In2TiO5 (indium titanate) [Pnma], window: 580 850 | r²SCAN | strongest infrared line between 580 and 850 cm⁻¹ 610 cm⁻¹ | strength of the strongest infrared line between 580 and 850 cm⁻¹ 2389 km/mol per formula unit | strength per volume of all the infrared lines between 580 and 850 cm⁻¹ 30.83 km/mol per Å³ | share of the strongest infrared line between 580 and 850 cm⁻¹ in the strength of all 25 % | highest vibration at Γ, without the longitudinal shift 812 cm⁻¹